adsorbate-free Ta(110), surface Ta atom (bonded to 10 Ta, and to Cl of the adsorbate; level with the adsorbate-free surface's top heavy atom; one of 5 alike) beside the adsorbed product of the step WCl5 → WCl4* + Cl*, θ = 0.81 nm⁻² by r2SCAN on r2SCAN+rVV10 geometries (remark: the product may have lower forms) → initial-state Bader charge of Ta (no core hole) 0.12 e, final-state Bader charge of Ta, including the core-hole charge -0.57 e, range (max − min) of Ta 4f7/2 shifts over like atoms in the initial-state approximation 0.10 eV